PBEsol on HSE06 geometries gives Ga on Al's site next to Ga on Al's site in α-Al2O3 (R-3c) (charge +1, spin 1/2, about C1 symmetry, nucleus: Al with 6 O at 1.85 to 1.97 Å, 3.31 Å from the atom with the most spin) (remark: the sign means little, as η is near 1) an e²qQ/h of ²⁷Al of 1.72 MHz.

PBEsol ΔSCF on r2SCAN+rVV10 geometries predicts that a Zr atom (in a molecule with no bond to the surface; bonded to 4 N) of intact adsorbed Zr(NEtMe)4 on (101) face of alpha-cristobalite SiO2 carrying 4.9 hydroxyls per square nanometre as single silanols (θ = 0.61 nm⁻²) (remark: not checked against measurements; at best metastable, as a reacted form is lower; less sure for a transition metal in a compound) has a core-level Zr 3d5/2 binding-energy shift (relative to Zr bonded to 4 N in gaseous Zr(NEtMe)4) of 0.28 eV.

optB86b-vdW on r2SCAN geometries gives a beryllium-for-carbon substitution (BeC) in TiC (titanium carbide) (Fm-3m) (remark: not checked against measurements) a dissolution energy of Be with bulk Be and diamond as reference states of 2.81 eV.

PBEsol on rescaled r2SCAN geometries predicts that a free-standing 3.22 nm thick (010) film of ZrSi2 (zirconium disilicide) (Cmcm) (21-atomic-layer slab, both surfaces Si-terminated, unrelaxed spacing of 2.14 Å to the subsurface Zr layer, T = 300 K, transport along [100]) (remark: not checked against measurements) has a Sharvin conductance per unit width of 14.5 G₀/nm, a ballistic conductance per unit cross-sectional area of 0.352 ×10¹⁵ S/m², a ballistic G/A as a fraction of the bulk value of 1.04 and a relative conductivity σ/σ_bulk (constant-τ approximation, same τ for both) of 0.836.

r2SCAN ΔSCF predicts that a rhenium-for-hafnium substitution (ReHf) in monoclinic hafnium oxide (P21/c) (charge +3, atom: O with 1 Re at 1.84 Å and 2 Hf at 2.26 to 2.31 Å, 1.8 Å from the defect) (remark: such values missed their lab check) has an O 1s binding energy shift with respect to the corresponding site in the pristine bulk of 1.92 eV, an O 1s BE shift referenced to the mean over O sites in the pristine host of 1.67 eV, an initial-state term of ΔEB(O 1s) (defective minus perfect crystal, same site) of 2.74 eV and a core-hole screening component of the oxygen 1s XPS chemical shift vs. the same crystallographic site in the defect-free crystal of -0.82 eV.

r2SCAN+rVV10 gives the etch step CH2F2(g) → CH2F (on 1 As) + F (on 1 Ga) (CH2F2 breaking its C-F bond) on clean GaAs(110) (1.35 nm² surface cell) a change in the slab's outward dipole per simulation cell on going from the unreacted surface to the saddle point of -0.04 e Å and a dipole change Δμ per cell along the outward surface normal (adsorbed-product state minus starting surface) of -0.25 e Å.

optB88-vdW//rev-vdW-DF2 gives the reaction Hf(NH3)Cl4* → HfCl4* + NH3* on Hf/N-terminated HfN(100) (remark: the same calculation in rev-vdW-DF2 missed its lab check; no saddle was found on the path) an Ea along the proposed path (from the adsorbed reactant) of 1.19 eV.

LAK ΔSCF on r2SCAN geometries predicts that a metal with a share of the trapped electrons at an O vacancy holding one H (charge -1; with two electrons trapped on metals) in amorphous Ga2O3 (remark: not checked against measurements; a learned potential made the glass; some sites aren't minima in HSE06; some sites include a lasting rearrangement of the glass) has a 1σ width of the Ga 2p core-level shift (CLS) distribution for the 52 sites where that species is Ga of 0.31 eV.

LAK on r2SCAN geometries gives a Zn atom (bonded to 5 O; to 4 O without the defect; 2.28 Å from the defect) at an O vacancy (charge +2; the missing O was bonded to 3 In and 1 Zn; nearest metals In at 2.0 Å, Zn at 2.3 Å, In at 2.4 Å, In at 2.7 Å and In at 3.5 Å) in In-Zn-O in the amorphous phase (In:Zn at. ratio 1:3) (remark: such values missed their lab check; a learned potential made the glass; includes a lasting rearrangement of the glass) a ⁶⁷Zn NMR quadrupolar coupling parameter C_Q of 10.8 MHz.

r2SCAN+rVV10 gives the band of the Mo-O stretch of O bonded to Ge and Mo (one mode per cell) at the reacting site after the step MoO2Cl* → MoO2* + Cl* (earlier: MoO2Cl2 dissociates at its bond to Cl) on clean Ge(100)-p(2×2) with buckled dimers (cell area 1.3 nm²) (remark: the product may have lower forms) a harmonic vibrational wavenumber ν̃ of 646 cm-1.

r2SCAN on HSE06 geometries predicts that the complex formed by an oxygen monovacancy and a fluorine-for-oxygen substitution (VO–FO) in hexagonal lanthanum oxide (P-3m1) (charge -2, spin 3/2, on the O site with 6 La at a mean 2.73 Å and the O site with 4 La at a mean 2.39 Å, about Cs symmetry, nucleus: La with 6 O at 2.41 to 2.86 Å, 3.69 Å from the atom with the most spin) (remark: hardly checked against measurements for such a metal; the ground state is unsure; the orbital term is left out, and may be large; the isotropic part lacks core polarization) has an isotropic part of the ¹³⁹La hyperfine tensor of -19.8 MHz and a lanthanum-139 axial hyperfine parameter b (with A∥ = a + 2b) of 1.14 MHz.

r2SCAN+rVV10 predicts that the band of the C-C stretch of CH bonded to two C and Ir (mixed with the C-C stretch of C bonded to three C; one mode per cell) at the reacting site after the step Pt(MeCp)Me3 → Pt(MeCp)Me2* + Me* on bare Ir(111) (1.0 nm² cell) (remark: such values missed their lab check in r2SCAN+rVV10; other bonds also changed, which the equation doesn't show; the product may have lower forms) has a harmonic vibrational wavenumber ν̃ of 1323 cm-1.